Simulation summary

formula & space group & functional & result \\
\hline
Ga2Au2Mg2Ba & R-3m, no. 166 & r2SCAN & elastic constant (C11) 115 GPa; elastic constant (C12) 48.0 GPa; elastic constant (C13) 41.7 GPa; elastic constant (C33) 62.2 GPa; elastic constant (C44) 16.4 GPa; elastic constant (C14) 0.2 GPa \\
Nb2Ru5Ir & Pbam & r2SCAN & reflectance (450 nm) 70 %; reflectance (550 nm) 60 %; reflectance (633 nm) 58 %; reflectance (650 nm) 59 % \\
Ta4GeC2Sb & P-6m2, no. 187 & r2SCAN & mean Bader basin volume (Ta) 13.1 Å³; mean Bader basin volume (Ge) 19.7 Å³; mean Bader basin volume (C) 11.8 Å³; mean Bader basin volume (Sb) 23.8 Å³ \\
PdY8Te4Se3 & R-3m, no. 166 & r²SCAN+rVV10 & absorption of a small sphere in water (400 to 700 nm) 22 μm²/μm³; absorption of a small sphere in water (700 to 1350 nm) 12 μm²/μm³ \\
ZnNbTi2N & P4/mmm, no. 123 & r2SCAN & mean interband ε2 from 800 to 2500 nm 35 \\
CaCdCl4 & P2/m & r²SCAN+rVV10 & hole mass (at 4° from the normal to the ab plane) 2.0 m_e; hole mass (along b) 6.4 m_e; hole mass (at 4° from a) 6.7 m_e \\
Tl3Dy5 & P63/mcm, no. 193 & r2SCAN & mean interband ε2 from 800 to 2500 nm 27 \\
PdNi3Zr4 & Pmm2, no. 25 & r2SCAN & bulk modulus 147 GPa \\
Al5PdIrSr & Imm2, no. 44 & r2SCAN & mean Bader charge (Sr) 1.37 e; mean Bader charge (Ir) -4.59 e; mean Bader charge (Pd) -3.50 e; mean Bader charge (Al) 1.34 e \\
ZrHI3 & Ima2, no. 46 & r²SCAN+rVV10 & electrons per atom (filled shells, Zr 4d) 2.8; electrons per atom (filled shells, H 1s) 1.1; band centre from the valence band top (filled shells, H 1s) -3.52 eV; electrons per atom (filled shells, I 5p) 5.2; band centre from the valence band top (filled shells, I 5p) -1.63 eV \\
BiGdLi4O6 & C2, no. 5 & HSE06 & calculated least direct gap 3.45 eV; calculated band gap with spin-orbit coupling 3.29 eV \\
BiSrRaAt & R3m, no. 160 & r²SCAN+rVV10 & electrons per atom (filled shells, Bi 6s) 1.8; band centre from the valence band top (filled shells, Bi 6s) -9.07 eV; electrons per atom (filled shells, Bi 6p) 5.0; band centre from the valence band top (filled shells, Bi 6p) -0.56 eV; electrons per atom (filled shells, At 6p) 5.7; band centre from the valence band top (filled shells, At 6p) -3.54 eV \\
IrTa & Pmma, no. 51 & r2SCAN & unscreened plasma energy of free electrons 5.42 eV; least unscreened plasma energy over polarisations 4.47 eV; lowest plasmon 14.92 eV; sunlight absorbed by an opaque piece 39 %; daylight through a 10 nm film 21 %; width of hyperbolic range 0.00 eV \\
Ti3PtC & Cmcm & r2SCAN & colour CIELAB (L*) 77; colour CIELAB (a*) 2; colour CIELAB (b*) 9; colour CIELAB (C*) 9 \\
Cs3Pd2Cl7 & I4/mmm & HSE06 & calculated least direct gap 2.20 eV \\
NiPbTl2F6 & Pmmn, no. 59 & r²SCAN+U & distance to the next valence band of its spin 0.00 eV \\